* slab of Si(100)-(2×1) with each dimer atom capped by one H and HCl subsequently added at an areal density of 3.4 nm⁻², recoil ejection of SiCl3 from the surface, kick along the outward normal to the group SiCl3 as a whole, which has 1 Si-Si bond to the surface and whose Si lies 1.19 Å below the highest atom, 1.18 nm² cell at 0 K, one trajectory after a recoil of 4.373 eV: r2SCAN molecular dynamics magnetic moment summed over the atomic spheres of the SiCl3 at 20.59 fs 0.00 μ_B, magnetic moment summed over the atomic spheres of the SiCl3 at 44.79 fs 0.00 μ_B, magnetic moment summed over the atomic spheres of the SiCl3 at 73.39 fs 0.00 μ_B, magnetic moment summed over the atomic spheres of the SiCl3 at 112.99 fs 0.00 μ_B, magnetic moment summed over the atomic spheres of the SiCl3 at 189.99 fs 0.51 μ_B